Computed values

Compound & Symmetry & System & Method & Remark & Result \\
\hline
Hf$_3$Pt$_2$NiAl$_3$ & P$\bar{6}$2m & +1.6% [0001] uniaxial strain & r2SCAN & doubtful: the k-mesh, or the interpolation on it, may be too coarse & applied uniaxial stress (σ > 0 for tension) 0.876 GPa \\
Cd$_2$Hg$_2$ZnSe$_5$ & I$\bar{4}$m2 & - & B1WC & - & computed bandgap energy 0.66 eV \\
Hf$_2$TiSe$_3$Te$_3$ & P3m1 & - & LDA & - & density of states within about 0.2 eV of the Fermi energy 0.301 states/eV per atom \\
Y3ScO6 & R-3 & - & vdW-DF2 & - & electron effective mass 0.68 m0 \\
Fe$_2$Pt$_5$Ni$_3$ & C2/m & - & r2SCAN & doubtful: it includes the strain energy of another functional's geometry & formation energy from the elements -0.18 eV per atom \\
Ga$_7$AlSe$_5$S$_3$ & P3m1 & (0001)-plane biaxial strain: +1.5% & HSE06+D3 & - & volume per atom 24.5 Å³ per atom \\
F & I4/m & at 8 GPa & HSE06+D3(BJ) & - & computed bandgap energy 5.66 eV \\
PbLa$_2$Se$_3$ & P$\bar{3}$m1 & - & r2SCAN & - & density ρ 6.873 g/cc; mean nearest-neighbor separation 3.044 Å; unit-cell parameter a 4.328 Å; unit-cell parameter c 10.75 Å; average distance from the Pb site to its 6 nearest neighbors 3.093 Å \\